LDA run on Si4Ge3C (space group Cm) finished: density of states within about 0.4 eV of the Fermi level = 0.090 states/eV per atom